Computed values

We ran transition-state theory on optB88-vdW//r²SCAN+rVV10 on the reaction O-H* + MoCl5 → O-MoCl4* + HCl at a full inhibitor layer of bis(dimethylamino)dimethylsilane (bound by SiMe2(NMe2)2 + H* → SiC4H12N* + C2H7N; 3.1 per nm²), less one molecule per cell, on amorphous Ta2O5 with 4.7 OH per nm² (1.27 nm² cell, gas at 10 Pa) (remark: not checked against measurements; an unconfirmed saddle; one patch of a glass that a learned potential made; other bonds change too; the slab has a lower form; with estimated vibrations) and found that its log10 of the reaction probability per collision (400 °C) is -0.1.
We ran transition-state theory with Eckart tunneling on ωB97M-V//ωB97X-D3(BJ) on the gas-phase formation of Rh(CH3O)(CO)2 and CH3CHCH2 from Rh(CH2CHCH2)(CO)2 and CH3OH by protonolysis (remark: this method missed its lab check on rates) and found that its log10 of the reaction probability per collision (100 °C, high-pressure limit) is -14.3, its log10 of the reaction probability per collision (200 °C, high-pressure limit) is -12.3, its log10 of the reaction probability per collision (300 °C, high-pressure limit) is -11.1 and its log10 of the reaction probability per collision (400 °C, high-pressure limit) is -10.2.
We ran transition-state theory on optB88-vdW//r²SCAN+rVV10 on the reaction [C4H9S]* + MoCl5 → Cl* + [C4H9S]MoCl4 at a full inhibitor layer of butanethiol (bound by BuSH + OH* → C4H9S* + H2O; 3.0 per nm²) on monoclinic ZrO2(-111), hydroxylated (4.5 bridging OH per nm²) (1.33 nm² supercell, gas pressure 10 Pa) (remark: not checked against measurements; no saddle was found; the products lie above the transition state; with estimated vibrations) and found that its log10 of the reaction probability per collision (400 °C) is 0.0.
We ran transition-state theory on r²SCAN+rVV10 on the reaction RuO4 → RuO3* + O* at a full inhibitor layer of pyridine (bound by pyridine → C5H4N* + ½ H2; 4.5 per nm²) on bare TiN(100) (1.78 nm² cell, gas at 10 Pa) (remark: not checked against measurements; from a constrained structure, not a true saddle; its electronic state is in doubt; with estimated vibrations) and found that its log10 of the reaction probability per collision (250 °C) is 0.0.
We ran transition-state theory with Eckart tunneling on ωB97M-V//ωB97X-D3(BJ) on the ligand-exchange pathway from MoOF4 + SiH2Cl2 to MoH(O)F3 + SiHCl2F in the gas phase (remark: not checked against measurements) and found that its log10 of the reaction probability per collision (100 °C, high-pressure limit) is -15.8, its log10 of the reaction probability per collision (200 °C, high-pressure limit) is -13.6, its log10 of the reaction probability per collision (300 °C, high-pressure limit) is -12.2 and its log10 of the reaction probability per collision (400 °C, high-pressure limit) is -11.2.
We ran transition-state theory on r²SCAN+rVV10 on the reaction SiH(NMe2)3 → Si(NMe2)3* + H* (SiH(NMe2)3 = tris(dimethylamino)silane) at a full inhibitor layer of aniline (bound by aniline → C6H6N* + ½ H2; 1.9 per nm²), less one molecule per cell, on clean Ru(0001) (1.57 nm² supercell, gas pressure 10 Pa) (remark: not checked against measurements; an upper limit; with estimated vibrations) and found that its log10 of the reaction probability per collision (250 °C) is 0.0.
When the reaction [O]* + Mo(CO)6 → [O]Mo(CO)5* + CO at a full inhibitor layer of CF3COOH (bound by CF3COOH → C2OF3* + O* + ½ H2; 3.4 per nm²), less one molecule per cell, on clean W(110) (1.48 nm² supercell, gas pressure 10 Pa) is calculated with transition-state theory on rev-vdW-DF2//r²SCAN+rVV10 (remark: not checked against measurements; an upper limit; with estimated vibrations), the log10 of the reaction probability per collision (250 °C) is -1.8.
We ran transition-state theory on r²SCAN+rVV10 on the reaction O-H* + Hf(OiPr)4 → O-Hf(OiPr)3* + iPrOH (Hf(OiPr)4 = tetraisopropoxohafnium) on a-MoO3 with 4.1 OH/nm² (Mo native oxide model) (1.46 nm² supercell, gas pressure 10 Pa) (remark: this method missed its lab check on sticking probabilities; an upper limit; no saddle was found; one patch of a glass that a learned potential made; with estimated vibrations) and found that its log10 of the reaction probability per collision (250 °C) is 0.0.